{"compound": "Cd2Cs2PbSe4", "space_group": "No. 12", "method": "r2SCAN", "heat of formation [eV/atom]": -1.0}
{"compound": "C7Hf4Zr3", "space_group": "No. 160", "system": "neutral vacant hafnium site (VHf) (site 2 of 4), 42-atom cell, μ_i = μ_i(pure element)", "method": "PBEsol", "E_form [eV]": 9.8}
{"compound": "BaWO4", "space_group": "C2/c", "system": "Se substituting for W, 1 in 4", "method": "r2SCAN", "calculated max. energy gap near E_F [eV]": 5.265, "calculated electronic gap between occupied and empty levels [eV]": 5.265}
{"compound": "C4Nb2TaTi", "space_group": "No. 123", "method": "r2SCAN+SOC", "DOS near E_F (about ±0.4 eV) [states/eV per atom]": 0.338}
{"compound": "BiCoLa2Zn", "space_group": "No. 123", "system": "neutral hydrogen in an interstitial position (H_i), 30-atom cell, μ_i = μ_i(pure element)", "method": "r2SCAN", "E_form [eV]": 0.4}
{"compound": "Sc6PAs5", "space_group": "C2/m", "system": "Se substituting for As (site 3 of 3), 1 in 20", "method": "r2SCAN", "cell parameter a [angstrom]": 6.676, "unit-cell parameter b [angstrom]": 11.56, "length of lattice vector c [angstrom]": 6.671, "average distance from the dopant site to its 6 nearest neighbors [angstrom]": 2.781, "volume change per atom [%]": 0.025}
{"compound": "Rb3NaRu2O8", "space_group": "P-3m1", "system": "neutral Ru vacancy, 42-atom cell", "method": "r2SCAN", "mean outward relaxation of the nearest neighbours around the defect [angstrom]": -0.472, "maximum host-atom displacement [angstrom]": 0.755}
{"compound": "Se6Sn2Zr", "system": "neutral zirconium-on-tin antisite defect (ZrSn) in a sheet, 36-atom host supercell", "method": "r2SCAN", "calculated max. energy gap near E_F [eV]": 0.575, "calculated electronic gap between occupied and empty levels [eV]": 0.575}